adlayer of CH3C on the Si-terminated (110) surface of Mo5Si3, slab area 1.01 × 10⁻¹⁴ cm² per cell by RPBE//rev-vdW-DF2 (remark: not checked against measurements) → E_form per adsorbate (mean, 1.0 nm⁻², reference states CH4(g), H2(g)) 2.04 eV, E_form per adsorbate (mean, 3.0 nm⁻², reference states CH4(g), H2(g)) 2.03 eV, E_form per adsorbate (mean, 4.0 nm⁻², reference states CH4(g), H2(g)) 2.07 eV, E_form per adsorbate (mean, 6.0 nm⁻², reference states CH4(g), H2(g)) 2.24 eV, E_form per adsorbate (mean, 7.0 nm⁻², reference states CH4(g), H2(g)) 2.39 eV, E_form per adsorbate (mean, 8.0 nm⁻², reference states CH4(g), H2(g)) 2.54 eV
3-atom Cu cluster on bare Si0.5Ge0.5(100), with buckled dimers (p(2×2)), most stable horizontal arrangement by r2SCAN+rVV10 → smallest Cu-Cu separation within the cluster 2.37 Å, shortest bond length to surface Si 2.28 Å, cluster net charge from Bader analysis 0.14 e, net spin magnetisation of the cluster by Hirshfeld partitioning 0.0 Bohr magnetons, energy to detach the cluster from the support with its shape held frozen (positive if bound) 6.58 eV
HfO2 in the antipolar Pbca phase with W substituting on 6.25% of cation sites and cation vacancies on 3.12% of cation sites compensating the charge, zero stress, one Hf29W2O64 special quasirandom structure (SQS) by r²SCAN (remark: not checked against measurements) → energy relative to the polar orthorhombic Pca2_1 phase -8.0 meV per formula unit
Ir(111), with a quarter layer of O in fcc hollows (2×2), Cl atom (bonded to Ir of the surface) of reacted Cl2 (split into 2 × Cl (on Ir)), coverage 0.98 per nm² by PBEsol ΔSCF on r2SCAN+rVV10 geometries (remark: other products may be lower) → EB(Cl 2p3/2) (EF = 0, calibrated to one experimental line) 197.01 eV
low-density amorphous InGaZnO4 (5.53 g/cm³), In atom (bonded to 5 O; 3.64 Å from the defect) at an O vacancy holding one H (charge +1; as H on metal; the missing O was bonded to 1 In and 2 Ga; nearest metals Ga at 1.8 Å, Ga at 1.8 Å, In at 2.2 Å, Zn at 3.4 Å and In at 3.4 Å) by LAK on r2SCAN geometries (remark: such values missed their lab check, which had only other elements; a learned potential made the glass; the sign means little, as η is near 1) → C_Q (e²qQ/h) of ¹¹⁵In -190 MHz
hydroxylated monoclinic ZrO2(-111), with 4.5 bridging OH per nm², reaction Mo(CO)6 → Mo(CO)5* + CO, 1.33 nm² cell, gas at 10 Pa by transition-state theory on rev-vdW-DF2//r2SCAN+rVV10 (remark: this method missed its lab check on sticking probabilities) → activation energy for reaction out of the adsorbed state from the Arrhenius equation at 250 °C 1.05 eV, log10 k_fwd (k_fwd in s⁻¹, adsorbed reactant) at 250 °C 2.5, log10(k_−1/s⁻¹) for the reverse step at 250 °C 7.3, log10 of the reactive sticking coefficient at 250 °C -10.7
adsorbate-free Ru (0001) facet, C atom (bonded to H and 2 N, and to Ru of the surface) of intact adsorbed imidazole, at a coverage of 0.99/nm² by r2SCAN on r2SCAN+rVV10 geometries → Q_Bader of C (ground state) 0.70 e, net Bader charge of the core-ionized carbon atom, core-hole charge included -0.40 e, Bader electron gain ΔN of the adsorbate in response to core ionization (overestimates the transferred charge) 0.87
Ar–Ni pair (neutral atoms, isolated), lowest electronic state found, relative to the separated-atom limit by scalar-relativistic LDA (remark: not checked against measurements) → interaction energy at a separation of 1.1 Å 37.54 eV, interaction energy at a separation of 1.2 Å 23.09 eV, interaction energy at a separation of 1.3 Å 13.73 eV, interaction energy at a separation of 1.4 Å 7.770 eV, interaction energy at a separation of 1.5 Å 4.077 eV, interaction energy at a separation of 1.6 Å 1.875 eV
Cu on Ga's site near the interface of amorphous Al2O3 on amorphous InGaZnO4, 1.9 Å into the amorphous InGaZnO4 from interface 1 by r²SCAN (remark: one site in one model; a metastable level in HSE06; the glass itself may hold the carrier; includes a wider rearrangement of the stack; its depth differs with its charge; the same calculation in HSE06 missed its lab check) → thermodynamic transition level ε(+2/+1) relative to the valence band maximum of amorphous InGaZnO4 0.97 eV
amorphous HfO2 on amorphous Al2O3, O atom (bonded to 3 Hf at 2.06 to 2.22 Å; 1.7 Å from the defect's centre; 2.6 Å into the amorphous HfO2 from the interface) at an O vacancy (charge +2; 4.1 Å into the amorphous HfO2 from the interface) in a stack by r2SCAN ΔSCF on HSE06 geometries (remark: atoms' shifts narrowly missed their lab check; one small model of the interface) → O 1s binding energy shift relative to the average inside the defect-free amorphous HfO2 0.88 eV
adsorbed SiClI2 on Si/Ti-terminated Ti5Si3(0001) by RPBE//rev-vdW-DF2 (remark: the same calculation in rev-vdW-DF2 missed its lab check; the program warned about an electronic state; some starts fell apart, so it may be short-lived) → E_f (vs. HCl(g), SiH4(g), HI(g), H2(g)) -3.76 eV
4H-SiC(0001), with one H on each top Si atom, after adsorbing 4.1 HF per nm², 0.98 nm² cell by RPBE//r2SCAN+rVV10 (remark: a rebuilt layer, which a real surface needn't reach; on the hexagonally stacked one of this polytype's two terraces; r2SCAN+rVV10 missed its lab check on level shifts) → surface-modification-induced change in vacuum level relative to the electrostatic potential at the slab center 0.39 eV
a free-standing (-111) film of 5 cation layers cut from monoclinic (P21/c) HfO2, with 1 H2O taken up on each face per 44 Å² cell by PBEsol on r2SCAN+rVV10 geometries (remark: not checked against measurements) → energy with respect to the bulk monoclinic (P21/c) phase and isolated H2O at 0 K 175.1 meV per cation
surface reaction NH3* + F* ⟶ NH2* + HF* on the Co(0001) slab by r2SCAN+rVV10//rev-vdW-DF2 (remark: the same calculation in rev-vdW-DF2 missed its lab check; the top lies below the separated reactants or products) → transition-state energy relative to the separately adsorbed reactants 1.05 eV
a-InGaZnO (In:Ga:Zn = 1:1:2), O atom (of a hydroxyl; neighbours Zn at 1.97 Å (which has 4 O), Zn at 2.05 Å (4 O), In at 2.31 Å (5 O); H at 0.986 Å; 0.99 Å from the defect) at interstitial H (charge -1; as a hydroxyl; nearest metals Zn at 2.4 Å, Zn at 2.4 Å, Zn at 2.5 Å, Ga at 2.8 Å and In at 3.0 Å) by r²SCAN (remark: not checked against measurements; a learned potential made the glass; it may ionize in a larger cell; metals trap two of the electrons, and in HSE06 such forms are almost never as stable as charge +1; without the cell's charged background, about 0.2 eV higher per unit of positive charge; with the core hole its sign may differ) → initial-state oxygen 1s core-electron binding energy minus its mean value in the film without defects 0.61 eV, defect-induced initial-state shift in the O 1s binding energy of the same atom 0.19 eV
B3 (zinc blende) Al0.67Sc0.33N containing 12.5 at.% substitutional Mg (cation-site basis) and 4.17% compensating V_N (N-site basis), zero stress, one Al26Sc16Mg6N46 special quasirandom structure (SQS) by LDA (remark: not checked against measurements) → ΔE vs. wurtzite (B4) 134.4 meV per formula unit